Computed values

Within r²SCAN+SOC, AuTi4SiN2 (P-6m2, hexagonal) is found to have a mean atomic volume of 13 A^3/atom.